r2SCAN+U run on NiGaO3 (P-1, #2) finished: n(Ni 3d) per atom summed over filled states = 8.0, nickel 3d band centre (filled states only, valence band top at zero) = -3.28 eV, n(Ga 4s) per atom summed over filled states = 0.5, gallium 4s band centre (filled states only, valence band top at zero) = -6.06 eV, n(Ga 4p) per atom summed over filled states = 0.7, gallium 4p band centre (filled states only, valence band top at zero) = -4.21 eV
r2SCAN run on MgTi2Co3 (P4/mmm) finished: shear modulus of elasticity = 82.3 GPa, elastic modulus = 198 GPa, Poisson's ratio = 0.20, theoretical density = 6.10 g/cm3, bulk modulus B = 110 GPa, universal anisotropy index A^U = 0.08
r2SCAN run on BaZn2Ge2 (P4/nmm, #129) finished: nearest-neighbour Zn–Ge distance = 2.58 Å, nearest-neighbour Ba–Ge distance = 3.42 Å
r2SCAN run on Sc3RhCu2 (P-3m1, #164) finished: intraband plasma frequency = 4.61 eV, RMS Fermi velocity = 4.64 ×10⁵ m/s, product of electrical resistivity ρ and carrier mean free path λ = 11.2 ×10⁻¹⁶ Ω m², lowest plasma frequency ω_p = 4.34 eV, maximum plasma frequency = 4.73 eV, resistivity–mean free path product along the best axis = 10.5 ×10⁻¹⁶ Ω m²
r2SCAN run on CaLa2RhO6 (P21/c, #14) finished: La NQCC (absolute value) = 59.7 MHz, maximum lanthanum nuclear quadrupole resonance (NQR) frequency = 12.7 MHz, electric field gradient (EFG) V_zz at rhodium nuclei = -17.6 ×10²¹ V/m², asymmetry parameter of the electric field gradient at Rh = 0.19
r2SCAN+rVV10 run on Rb3KBr4 (Pm-3m) finished: n(Rb 4p) per atom summed over filled states = 6.0, rubidium 4p band centre (filled states only, valence band top at zero) = -8.62 eV, n(K 3p) per atom summed over filled states = 6.0, potassium 3p band centre (filled states only, valence band top at zero) = -11.71 eV, n(Br 4p) per atom summed over filled states = 5.8, bromine 4p band centre (filled states only, valence band top at zero) = -0.41 eV
r2SCAN run on Ti2Ru3Al (P4/mmm, #123) finished: formation energy from the elements = -0.84 eV/atom
r2SCAN+rVV10 run on ZnGa2Te3Se (P1) finished: band-gap shift per unit pressure = 6.4 meV/GPa, calculated dE_g/d ln V = -0.25 eV, calculated derivative of the smallest direct gap with respect to ln V = -2.56 eV, bulk modulus B = 39.0 GPa